Computed values

Formula	Space group	System	Method	Remark	Result
amorphous In-Ga-Zn oxide (In:Ga:Zn = 1:2:1)	-	Zn atom (bonded to 4 O at 1.92 to 2.21 Å), defect-free, quenched sample 8	HSE06 on r2SCAN geometries	such values missed their lab check; a learned potential made the glass	quadrupole coupling C_Q of ⁶⁷Zn 32.9 MHz
reconstructed variant of F-bearing amorphous HfO2	-	recoil ejection of HfF4 from the surface, collective outward surface-normal recoil of 11.81 eV on HfF4 with its co-shared ligands, 2 Hf-O and 3 F-Hf substrate bonds, Hf 1.90 Å below the highest atom, 1.19 nm² cell, 0 K, one trajectory	r2SCAN molecular dynamics	may be off, as the trajectory didn't conserve energy well; a learned potential made the glass	largest displacement in the slab (as the HfF4 comes clear) 0.95 Å
reaction Mo(CH2CHCH2)Cp(CO)2* → Mo(cyclo[CCHCHCHCH])(CH2CHCH2)(CO)2* + H* on Mo(110) precovered with 11.4 O per nm²	-	slab area 1.75 × 10⁻¹⁴ cm² per cell	RPBE//rev-vdW-DF2	the layer has a lower arrangement that the search missed; the layer rearranges into a higher form than its reference, and a lower one may exist	energy of the transition state relative to the gas-phase reactant 3.67 eV
HfB2	P6/mmm	Na migration by the vacancy mechanism, on Hf's site, paired with a vacancy of Hf, rich limits set by the pure elements or spontaneous vacancies, ignoring other compounds	PBEsol on r2SCAN geometries	the same calculation in r2SCAN missed its lab check; may not be converged with the cell's size; diffusion in real samples may be far faster	activation energy of diffusion with equilibrium vacancies (Hf-rich) 11.21 eV; activation energy of diffusion with equilibrium vacancies (B-rich) 7.97 eV
4H-SiC	P63mc	Ga on Si's site next to Si on C's site, 4H polytype, charge 0, Cs symmetry, local vibrational mode: the highest of 2, in a phonon gap	RPBE at r2SCAN's lattice	its lab check passed, but had no case like this	harmonic wavenumber 662 cm-1
zinc blende ZnSe	-	P-on-Zn substitution, charge state +1	HSE06 (partly with r2SCAN force constants) + T-matrix	not checked against measurements; the defect's scattering is probably a little low; a charged defect's resonance can depend on the cell's size; from a small supercell, whose images affect the defect strongly; rough, as an atom is too loosely held to be harmonic	lowest resonant phonon-scattering frequency (sharp or broad, from the scattering phase shifts) 0.68 THz
zircon-type HfSiO4	-	pair made of an Al-on-Si substitution and a F-on-O substitution, charge +1, spin 1/2, about C1 symmetry, nucleus: O with 1 Si at 1.63 Å and 2 Hf at 2.13 to 2.27 Å, 2.77 Å from the atom with the most spin	HSE06 hybrid DFT	-	net p spin on the atom (in its PAW sphere) 0.023 electrons
thermal ALD of IrAl on Al/Ir-terminated IrAl(110) from Ir(Me-amd)(CO)2, then AlH3(N(CH3)3)	-	doses: 10 Pa for 2 s then 100 Pa for 10 s, with 5 s purges, Me-amd: N,N'-dimethylacetamidinate	a mean-field microkinetic model on RPBE//rev-vdW-DF2 (worse than guessing on published processes)	this model missed its lab check; growth from the precursor alone may be false; the precursor already loosens a ligand as it lands; the model has no sink for the precursor's carbon, so any that stays limits growth; unlimited, CVD-like growth from an endless supply of gas, off the film's composition, with solid C favoured; the co-reactant alone keeps depositing its own metal; not yet steady	net Al growth per cycle (200 °C) 2400 atoms/nm²; net Ir growth per cycle (200 °C) 1.2 atoms/nm²
alpha-cristobalite SiO2 (101) surface carrying 4.9 × 10¹⁴ single silanols/cm²	-	band of the Si-O stretch of OH bonded to Si (mixed with the motion of the slab's own bonds; the higher in wavenumber of 2 such; one mode per cell) at the reacting site after the step O-HfCl3* + H2O2 → O-HfCl2(OOH)* + HCl (earlier: HfCl4 binds at O-H and loses Cl as HCl), computational cell 1.6 nm² in area	r2SCAN+rVV10	not checked against measurements; the product may have lower forms	infrared intensity (per cell, field normal to the surface) 7.5 km/mol
single Rh impurity atom in low-density glassy SiO2	-	net charge +1, Fermi energy at midgap, cell average over ground-state sites	HSE06 on r2SCAN geometries	not checked against measurements; the glass is a bond-switching model	solution energy (against a free Rh atom) -1.47 eV
clean AlN(10-10) slab	-	F atom (bonded to C; one of 2 alike) of intact adsorbed CF2, adsorbed at a surface density of 1.08 × 10¹⁴ per cm²	PBEsol ΔSCF on r2SCAN+rVV10 geometries	not checked against measurements; at best metastable, as a reacted form is lower	core-level F 1s binding-energy shift (relative to F bonded to C in gaseous CF2) -4.76 eV
reaction of MoO2BrI with HI to form MoO2I2 and HBr in the gas phase	-	-	ωB97M-V//ωB97X-D3(BJ)	-	Eckart tunneling factor at the highest transition state (100 °C) 1.2; Eckart tunneling factor at the highest transition state (200 °C) 1.1; Eckart tunneling factor at the highest transition state (300 °C) 1.1; Eckart tunneling factor at the highest transition state (400 °C) 1.1